DFT results

- LiNbO3-type lithium metatantalate, Fe-for-Ta substitution, chemical potentials referenced to the elemental phases: HSE (remark: a hybrid suits this metal reservoir poorly; not checked against measurements) defect formation energy at the valence band maximum (q = -3) 15.99 eV
- HfZrO4 (hafnium zirconate) (#2), Li-for-Zr substitution, ordered alloy, under the most favorable growth conditions for the defect, Δμ_Li = -2.77 eV and Δμ_Zr = -9.04 eV relative to the elemental phases: r2SCAN with HSE06 band edges + a polaron self-interaction correction (remark: not checked against measurements) defect formation energy at the valence band maximum (q = -2) 7.55 eV